Formula  Space group  Method  r2SCAN full-QHA average linear CTE at 300 K [ppm/K]  Absolute ratio of negative- to positive-Grüneisen mode contributions to thermal expansion at 300 K, calculated with r²SCAN [%]  Eα² at 300 K (Young's modulus E, mean linear CTE α from r2SCAN) [J/(m³ K²)]
TmZn5  P6/mmm  DFT-r2SCAN  18.8  0.0  42.9